Computed values

* Ca6SnO8 [Fm-3m], V_O⁰ defect, 24e (0.22, 0, 0), O-rich environment: r2SCAN unrelaxed defect formation energy 5.89 eV, Δμ_tot 0.0 μB
* ferroelectric LiNbO3 [R3c], B_Li defect: r²SCAN with HSE06 band edges (remark: further charges may be stable) E(+1/+2) - E_VBM 4.13 eV, E_CBM - E(+1/+2) 0.90 eV
* bixbyite Y2O3, As hopping between interstitial positions, 1- charge state: RPA+ on r²SCAN's orbitals (remark: this method missed its lab check) migration energy for three-dimensional diffusion 1.17 eV
* 2H-WSe2 [P63/mmc], Al_i defect, in the growth limit that most favours this defect: r²SCAN+rVV10 with HSE06 band edges (remark: further charges may be stable) formation energy for EF in the middle of the band gap 3.50 eV
* AgMo6S8 Chevrel phase, V_Ag⁰ defect, at the Ag-rich extreme: r2SCAN unrelaxed defect formation energy 0.36 eV, Δμ_tot 0.0 μB
* HgCd2Te2Se [Cmc21], V_Cd defect: r²SCAN+rVV10 with HSE06 band edges (remark: further charges may be stable) emission linewidth at 300 K for hole capture by the -1 charge state 0.27 eV
* USb2O6(001) [C2/m], top layer O, then Sb, from the bulk band edges: r²SCAN+rVV10 ionization potential (IP) 5.87 eV
* La2SnS5 [Pbam], Sn_i defect, in the growth limit that most favours this defect: r²SCAN with HSE06 band edges (remark: further charges may be stable) defect formation energy of the +4 charge state for EF at the valence band edge 0.24 eV, defect formation energy of the +3 charge state for EF at the valence band edge 0.22 eV, defect formation energy of the +2 charge state for EF at the valence band edge 0.16 eV, defect formation energy of the +1 charge state for EF at the valence band edge 0.74 eV, defect formation energy of the 0 charge state for EF at the valence band edge 1.32 eV
* Sr(Gd0.125Y0.875)2O4 [Pnma], random solid solution: r2SCAN site-averaged size of the atomic-sphere spin moment on gadolinium 6.83 μB
* Cd2TeSe [P-4m2], (100) surface, ending in CdTe over CdSe, from the bulk band edges: HSE06 electron affinity χ 4.58 eV
* GdPtSb(100) [F-43m], top layer half a plane of Pt, then GdSb, from the bulk band edges: r2SCAN ionization potential (IP) 3.89 eV
* ordered Ge0.5Si0.5S2(110) [I-4], top layer half a plane of Ge, then S: r2SCAN outward displacement of the outermost Ge atoms relative to the slab centre -1.14 Å